| Compound | Symmetry | Method | ΔE_f [eV/atom] |
|---|---|---|---|
| Be2Co(BO3)2 | R-3 | r2SCAN+U+rVV10 | -2.48 |
| CuMgMnPtSe4 | P-3m1 | r2SCAN+rVV10 | -0.70 |
| CrNiC | Pnma | DFT-r2SCAN | 0.08 |
| Y4MnN5 | Cmcm | DFT-r2SCAN | -1.45 |